Calculated properties

When ordered In0.375Ga0.375Al0.25As in Pm, No. 6 is calculated with DFT-PBEsol, the energy of formation is -0.28 eV per atom.
When Sr2SbVO6 in Amm2, No. 38 is calculated with DFT-PBE (remark: doubtful: it includes the strain energy of another functional's geometry), the energy of formation is -2.31 eV per atom.